Computed values

We ran DFT (r2SCAN) on CaPdPtGa5 [Imm2, no. 44] and found that its Pd–Ga nearest-neighbor distance is 2.41 angstrom, its Pt–Ga nearest-neighbor distance is 2.44 angstrom and its Ca–Pt nearest-neighbor distance is 3.21 angstrom.

When Ta2Cr3B4 [P21/c, no. 14] is calculated with DFT (r2SCAN), the minimum B–B interatomic distance is 1.86 angstrom, the Cr–B nearest-neighbor distance is 2.15 angstrom and the Ta–B nearest-neighbor distance is 2.35 angstrom.

When NpIBr6 [C2/m, no. 12] is calculated with r2SCAN+rVV10, the Np–Br nearest-neighbor distance is 2.63 angstrom and the I–Br nearest-neighbor distance is 2.70 angstrom.

We ran DFT (r2SCAN) on Ca2Ag2Al [Immm, no. 71] and found that its Ag–Al nearest-neighbor distance is 2.69 angstrom and its Ca–Ag nearest-neighbor distance is 3.15 angstrom.

When BaSrZn5 [Pnma] is calculated with DFT (r2SCAN), the minimum Zn–Zn interatomic distance is 2.50 angstrom, the Sr–Zn nearest-neighbor distance is 3.30 angstrom and the Ba–Zn nearest-neighbor distance is 3.41 angstrom.

When FePd3Cu2 [Cmmm, no. 65] is calculated with DFT (r2SCAN), the Fe–Pd nearest-neighbor distance is 2.56 angstrom and the Pd–Cu nearest-neighbor distance is 2.58 angstrom.

When Mo13Cr3 [Amm2, no. 38] is calculated with DFT (r2SCAN), the minimum Cr–Cr interatomic distance is 2.67 angstrom, the Mo–Cr nearest-neighbor distance is 2.68 angstrom and the minimum Mo–Mo interatomic distance is 2.69 angstrom.

We ran r2SCAN+rVV10 on C14H12O2Se [C2/c, no. 15] and found that its C–H nearest-neighbor distance is 1.08 angstrom, its minimum C–C interatomic distance is 1.38 angstrom, its C–O nearest-neighbor distance is 1.40 angstrom and its C–Se nearest-neighbor distance is 1.94 angstrom.

We ran DFT (r2SCAN) on Mg14NbZn [Amm2, no. 38] and found that its Mg–Zn nearest-neighbor distance is 3.00 angstrom, its Mg–Nb nearest-neighbor distance is 3.01 angstrom and its minimum Mg–Mg interatomic distance is 3.02 angstrom.

We ran DFT (r2SCAN) on K4AuO4 [I4/m, no. 87] and found that its Au–O nearest-neighbor distance is 1.98 angstrom and its K–O nearest-neighbor distance is 2.55 angstrom.

We ran DFT (r2SCAN) on Mn3ZnGa2 [P4/mmm, no. 123] and found that its Mn–Ga nearest-neighbor distance is 2.67 angstrom and its Mn–Zn nearest-neighbor distance is 2.68 angstrom.

We ran DFT (r2SCAN) on Y3NiZn3Ge2 [P-62m] and found that its Ni–Zn nearest-neighbor distance is 2.62 angstrom, its Zn–Ge nearest-neighbor distance is 2.71 angstrom and its Y–Ni nearest-neighbor distance is 2.75 angstrom.

When Ti5Au2C3 [R-3m, no. 166] is calculated with DFT (r2SCAN), the Ti–C nearest-neighbor distance is 2.08 angstrom and the Ti–Au nearest-neighbor distance is 2.86 angstrom.

We ran DFT (r2SCAN) on Pd4SbAs [Cmc21, no. 36] and found that its Pd–As nearest-neighbor distance is 2.54 angstrom and its Pd–Sb nearest-neighbor distance is 2.62 angstrom.

When Fr2CaZn3F12 [R-3m, no. 166] is calculated with DFT (r2SCAN), the Zn–F nearest-neighbor distance is 1.92 angstrom, the Ca–F nearest-neighbor distance is 2.25 angstrom and the Fr–F nearest-neighbor distance is 3.15 angstrom.

When Zr2RhAu3 [P4mm] is calculated with DFT (r2SCAN), the Zr–Au nearest-neighbor distance is 2.80 angstrom, the Zr–Rh nearest-neighbor distance is 2.82 angstrom, the Rh–Au nearest-neighbor distance is 2.85 angstrom and the minimum Au–Au interatomic distance is 2.89 angstrom.

We ran DFT (r2SCAN) on Ti2Cr4Al3C3 [C2/c, no. 15] and found that its Cr–C nearest-neighbor distance is 1.97 angstrom, its Ti–C nearest-neighbor distance is 2.11 angstrom and its Cr–Al nearest-neighbor distance is 2.69 angstrom.

When CaMg2Ag3 [P4/mmm, no. 123] is calculated with DFT (r2SCAN), the Mg–Ag nearest-neighbor distance is 2.85 angstrom and the Ca–Ag nearest-neighbor distance is 3.20 angstrom.

When Zr3SBr7 [P3m1, no. 156] is calculated with r2SCAN+rVV10, the Zr–S nearest-neighbor distance is 2.51 angstrom and the Zr–Br nearest-neighbor distance is 2.67 angstrom.

We ran DFT (r2SCAN) on Mg14HfZn [Amm2, no. 38] and found that its Mg–Zn nearest-neighbor distance is 2.98 angstrom, its minimum Mg–Mg interatomic distance is 3.02 angstrom and its Mg–Hf nearest-neighbor distance is 3.05 angstrom.

We ran r2SCAN+rVV10 on Al4SnSe7 [Pc] and found that its Al–Se nearest-neighbor distance is 2.33 angstrom and its Sn–Se nearest-neighbor distance is 2.78 angstrom.

We ran DFT (r2SCAN) on NbCuGe [P4/nmm, no. 129] and found that its Cu–Ge nearest-neighbor distance is 2.44 angstrom and its Nb–Ge nearest-neighbor distance is 2.65 angstrom.

We ran DFT (r2SCAN) on SmPdSb2 [P4/nmm] and found that its Pd–Sb nearest-neighbor distance is 2.69 angstrom, its minimum Sb–Sb interatomic distance is 3.15 angstrom and its Sm–Sb nearest-neighbor distance is 3.28 angstrom.

We ran DFT (r2SCAN) on Cs3HS2O8 [C2/m, no. 12] and found that its H–O nearest-neighbor distance is 1.21 angstrom, its S–O nearest-neighbor distance is 1.46 angstrom and its Cs–O nearest-neighbor distance is 3.11 angstrom.